Computed values

Crystal  Symmetry  Case  Theory  Remark  Highest zone-center phonon [cm-1]
filled skutterudite CeRu4P12  -  pressurized to 4 GPa  LDA  without LO-TO splitting  449
GeTi2O4  Fd-3m  -  SevenNet-l3i5 (machine-learned potential)  without LO-TO splitting  404